Simulation summary

Calculations on an F atom (in F3S; bonded to S; one of 3 alike) of reacted SF4 (split into F3S (on Ir) and F (on Ir)) on clean Ir(111) surface (coverage = 0.98/nm2) with r2SCAN ΔSCF on r2SCAN+rVV10 geometries (remark: not checked against measurements; other products may be lower) yield a ΔEB(F 1s) + Φ(adsorbate-free surface), relative to the average over 4 F bonded to S in gaseous SF4 of -4.23 eV, an initial-state part of the F 1s shift (relative to F bonded to S in gaseous SF4, a mean over 4 such atoms, after adding the adsorbate-free surface's work function) of -0.85 eV and a final-state (screening) part of the F 1s shift (relative to F bonded to S in gaseous SF4, a mean over 4 such atoms, after adding the adsorbate-free surface's work function) of -3.38 eV.
With PBEsol ΔSCF on r2SCAN+rVV10 geometries, we obtain for an F atom (bonded to Mo, and to Hf of the surface; one of 2 alike) of intact adsorbed MoF6 on bare monoclinic HfO2(001) (coverage 0.95 per nm²) (remark: not checked against measurements; the surface is metastable, as it has a lower form; partly dissociated, with a bond stretched by over 18%; at best metastable, as a reacted form is lower; a bond of the surface opens) a F 1s XPS chemical shift referenced to the F atom bonded to Mo in the free MoF6 molecule of -2.19 eV.
With HSE06 ΔSCF on r2SCAN+rVV10 geometries, we obtain for an F atom (bonded to Ti of the surface; F-surface Ti 1.77 Å) of reacted XeF2 (split into Xe (with no bond to the surface) and 2 × F (on Ti)) on clean (101) face of TiO2 in the anatase structure (coverage = 0.86/nm2) (remark: not checked against measurements; other products may be lower) a F 1s XPS chemical shift referenced to the F atom bonded to Xe in the free XeF2 molecule of -1.97 eV.
Calculations on an F atom (in F2S; bonded to S; F-S 1.57 Å) of reacted SF6 (split into F2S (on N) and 4 × F (on Si)) on clean β-Si3N4(0001) surface (coverage = 0.67/nm2) with r2SCAN ΔSCF on r2SCAN+rVV10 geometries (remark: not checked against measurements; the surface is metastable, as it has a lower form; other products may be lower) yield a F 1s XPS chemical shift referenced to the F atom bonded to S in the free SF6 molecule of -2.01 eV, an initial-state contribution to the F 1s core-level shift relative to F bonded to S in gas-phase SF6 of 0.02 eV and a final-state contribution to the F 1s core-level shift relative to F bonded to S in gas-phase SF6 of -2.03 eV.
With r2SCAN ΔSCF on r2SCAN+rVV10 geometries, we obtain for an F atom (bonded to Mo; accepting an H bond from O; one of 4 alike) of intact adsorbed MoF6 on hydroxyl-covered hexagonal La2O3(0001) bearing 10.0 OH groups per square nanometer (coverage = 0.83/nm2) (remark: not checked against measurements; one of several forms of this termination; the surface is metastable, as it has a lower form; a bond of the surface opens; a little less sure, as it converged slowly) a F 1s XPS chemical shift referenced to the F atom bonded to Mo in the free MoF6 molecule of -4.63 eV and a final-state contribution to the F 1s core-level shift relative to F bonded to Mo in gas-phase MoF6 of -1.32 eV.
Calculations on an F atom (bonded to S, and to Zr of the surface) of intact adsorbed SF6 on clean m-ZrO2(-111) (coverage = 0.75/nm2) with HSE06 ΔSCF on r2SCAN+rVV10 geometries (remark: not checked against measurements; less sure, as electrons probably drifted into a level that the hole pulls down) yield a F 1s XPS chemical shift referenced to the F atom bonded to S in the free SF6 molecule of -0.73 eV.
With r2SCAN ΔSCF on r2SCAN+rVV10 geometries, we obtain for an F atom (in ClF2; bonded to Cl; F-Cl 1.64 Å) of reacted ClF3 (split into ClF2HO (with OH from the slab, with no bond to the surface) and F (on Si)) on (101) surface of α-cristobalite SiO2 with a single-silanol density of 4.9 nm⁻² (coverage = 0.61/nm2) (remark: not checked against measurements; other products may be lower; less sure, as electrons probably drifted into a level that the hole pulls down) a F 1s core-level shift vs. the mean of the 3 F atoms bonded to Cl in gas-phase ClF3 of -0.76 eV and a final-state effect on the F 1s BE shift, referenced to F bonded to Cl in the gas-phase ClF3 molecule (average of 3 such atoms) of -0.94 eV.
With r2SCAN ΔSCF on r2SCAN+rVV10 geometries, we obtain for an F atom (bonded to 2 Zn of the surface) of reacted NF3 (split into NO (with O from the slab, on O) and 3 × F (on Zn)) on hydroxylated (0001) slab of wurtzite ZnO (bridging OH: 5.6 nm⁻²) (coverage = 0.92/nm2) (remark: not checked against measurements; the slab has an unscreened polarization field; other products may be lower) a F 1s XPS chemical shift referenced to the F atom bonded to N in the free NF3 molecule of -8.17 eV, an initial-state contribution to the F 1s core-level shift relative to F bonded to N in gas-phase NF3 of -5.96 eV and a final-state contribution to the F 1s core-level shift relative to F bonded to N in gas-phase NF3 of -2.21 eV.
Calculations on an F atom (bonded to Si of the surface) of reacted HF (split into F (on Si) and H (on C)) on clean 4H-SiC(11-20) surface (coverage = 0.93/nm2) with PBEsol ΔSCF on r2SCAN+rVV10 geometries (remark: not checked against measurements; other products may be lower) yield a F 1s XPS chemical shift referenced to the F atom bonded to H in the free HF molecule of -3.70 eV.